When a Zn atom (bonded to 4 O; 3.67 Å from the defect) (the lower in shift of 2 such) at interstitial H (charge -1; as H on metal; nearest metals Zn at 1.7 Å, Zn at 1.9 Å, Zn at 2.0 Å, Zn at 3.1 Å and Zn at 3.4 Å) in amorphous In-Ga-Zn oxide (In:Ga:Zn = 1:3:6) is calculated with r2SCAN (remark: not checked against measurements; a learned potential made the glass; usually not the lowest form at this charge; includes a lasting rearrangement of the glass; without the cell's charged background, about 0.2 eV higher per unit of positive charge; with the core hole its sign may differ), the ΔE_B(Zn 1s, initial state) with respect to the pristine-film Zn average is -0.21 eV and the change in the atom's initial-state Zn 1s binding energy on introducing the defect is 0.09 eV.

When HI/IrSi(011) (b < a < c setting, Si-terminated) with 8.9 I/nm² preadsorbed (supercell area of 1.57 nm²) is calculated with optB88-vdW//rev-vdW-DF2 (remark: the same calculation in rev-vdW-DF2 missed its lab check on clean surfaces; an adsorbed state may be short-lived; it binds differently on the clean surface), the ΔE_ads relative to the clean surface (positive = weaker adsorption) is 0.06 eV.

When Y,F-codoped monoclinic HfO2 (P21/c) with Y on 3.12% of cation sites and F on 1.56% of anion sites (stress-free, Hf31YO63F SQS supercell, one configuration) is calculated with r2SCAN+rVV10, the orientationally averaged static dielectric constant, clamped cell is 17.1, the ε_min^S (static, smallest principal value) is 14.1, the intermediate principal component of the static permittivity tensor (clamped) is 17.9 and the largest eigenvalue of the static dielectric tensor at fixed strain is 19.4.

When an aluminum–nitrogen divacancy (v_Al–v_N) in AlN (total magnetic moment 1 μB for q = -1 and 0 μB for q = -2) is calculated with HSE06 + one-dimensional multiphonon theory (remark: the carrier changes its orbital on the way; such values missed their lab check badly, and real capture can be far faster), the electron capture cross-section σ_n at 300 K via direct multiphonon emission, defect charge q = -1 before capture is 5.4e-23 cm², the electron capture cross-section σ_n at 450 K via direct multiphonon emission, defect charge q = -1 before capture is 1.3e-21 cm², the electron trapping coefficient at 300 K via direct multiphonon emission, trap charge state -1 prior to capture is 1.2e-15 cm³/s and the E_σ for electron capture near 300 K, initial charge state q = -1 is 0.19 eV.

We ran r2SCAN+rVV10//rev-vdW-DF2 on Si2H6 on Rh(211) precovered with C5HF6O2 (hfac) at 1.7 per nm² (1.78 nm² cell, hfac: hexafluoroacetylacetonate) (remark: the same calculation in rev-vdW-DF2 missed its lab check on clean surfaces; an adsorbed state may be short-lived; only a state on top of the layer, and a chemisorbed one may have been missed; it may split as it lands; the layer has a lower arrangement that the search missed; the slab's lower magnetic state isn't used) and found that its adsorption energy E_ads (negative = bound) is -0.38 eV.

When an O atom (bonded to 2 In and 2 Ga; 2.84 Å from the defect) at interstitial H (charge -1; as H on metal; nearest metals Ga at 1.6 Å, Ga at 2.9 Å, In at 2.9 Å, In at 3.0 Å and Ga at 3.2 Å) in amorphous InGaO_x (In/Ga = 3/1) is calculated with LAK on r2SCAN geometries (remark: such values missed their lab check; a learned potential made the glass; usually not the lowest form at this charge), the C_Q(¹⁷O) is -2.89 MHz.

We ran PBEsol on the band of the symmetric C-H stretch of CH2 bonded to two C (mixed with the C-H stretch of CH2 bonded to two C; one mode per cell) at the reacting site after the step O-H* + Ir(MeCp)(chd) → O-Ir(chd)* + MeCpH (chd = 1,3-cyclohexadiene) on α-cristobalite SiO2(101) slab bearing 4.9 single silanols (≡Si-OH) per square nanometer of surface (1.6 nm² surface cell) (remark: such values missed their lab check in r2SCAN+rVV10; the product may have lower forms) and found that its harmonic frequency is 2935 cm⁻¹.

We ran PBEsol on a kink in the [1-10]-oriented step on the (110) surface of Ir (space group #225) (vicinal model: unreconstructed (15 17 -3), interkink distance = 8.1 Å, terrace width = 10.2 Å, Ir site average for coordination 11 within 3.25 Å) and found that its outward displacement from the bulk position normal to the vicinal surface is 0.04 angstrom, its mean bond-length relaxation (d − d_bulk)/d_bulk is -0.3 % and its mean energy of the filled d states (E_F set to zero) is -3.69 eV.

When the reaction iPr-dad* → CH3CH(CH3)NCHCHNC(CH3)CH3* + H* on Ni/Si-terminated NiSi(010) (axes b < a < c) (iPr-dad: 1,4-diisopropyl-1,4-diazabutadiene) is calculated with harmonic transition-state theory on optB88-vdW//rev-vdW-DF2 (remark: the same calculation in rev-vdW-DF2 missed its lab check on barriers), the log10 k_fwd (s⁻¹) at 200 °C is 5.0, the log10 k_fwd (s⁻¹) at 300 °C is 6.3, the log10 k_fwd (s⁻¹) at 400 °C is 7.3, the common logarithm of the rate constant of the back reaction in s⁻¹ per site, at 300 °C and unit coverages is 4.5 and the log10 γ at 300 °C, γ = reaction probability per gas-surface collision is 0.0.

When an O atom (neighbours Ga at 1.83 Å (which has 4 O), Zn at 1.93 Å (4 O), Zn at 1.94 Å (4 O)) in amorphous In-Ga-Zn oxide (In:Ga:Zn = 1:1:4) (defect-free, quenched sample 5, 1 eV broadening, energy scale calibrated to ZnO's measured peak) is calculated with LAK with a full core hole on r2SCAN geometries (remark: such values missed their lab check; a learned potential made the glass), the O K-edge XANES onset energy at σ = 0.25 Mb is 532.10 eV, the spectral centroid E_c of the oxygen K-edge absorption in the range 528 to 548 eV is 538.68 eV, the energy position of peak 1 of 3 in the O K-edge X-ray absorption near-edge structure is 534.9 eV, the hν at the 2nd of 3 O K-edge absorption maxima is 540.7 eV and the position of the 3rd of 3 oxygen K-edge X-ray absorption peaks is 547.3 eV.

When an O atom (bonded to 2 In and 2 Ga; to 1 In and 2 Ga without the defect; 3.78 Å from the defect) at an O vacancy with one H 3.5 Å away (charge -1; as H on metal; the missing O was bonded to 1 Ga and 3 Zn; the metals nearest to the vacant site are Zn at 1.5 Å, Ga at 1.7 Å, Zn at 2.0 Å, In at 3.3 Å and Ga at 3.5 Å) in amorphous indium gallium zinc oxide with an atomic ratio of In:Ga:Zn = 3:2:1 is calculated with r2SCAN (remark: not checked against measurements; a learned potential made the glass; metals trap two of the electrons, and in HSE06 such forms are almost never as stable as charge +1; without the cell's charged background, about 0.2 eV higher per unit of positive charge; with the core hole its sign may differ), the ΔE_B(O 1s, initial state) with respect to the pristine-film O average is -0.23 eV and the change in the atom's initial-state O 1s binding energy on introducing the defect is 0.10 eV.

We ran DD-RSH-CAM on P substituting for Zn in ordered Mg0.25Zn0.75Se (space group #215) (ordered alloy) and found that its (+/0) CTL above the VBM is 2.02 eV, its (+/0) CTL below the CBM is 1.35 eV, its (0/-) CTL above the VBM is 2.61 eV and its (0/-) CTL below the CBM is 0.76 eV.